r²SCAN gives an In atom (bonded to 5 O; 2.68 Å from the defect) at interstitial H (charge -1; as H on metal; nearest metals Zn at 1.7 Å, Zn at 1.7 Å, In at 2.7 Å, In at 3.0 Å and Zn at 3.0 Å) in amorphous In-Zn oxide (In:Zn = 1:5) (remark: such values missed their lab check, which had only other elements; a learned potential made the glass; usually not the lowest form at this charge) a ¹¹⁵In quadrupolar coupling constant C_Q of 293 MHz and an EFG asymmetry parameter η of 0.35.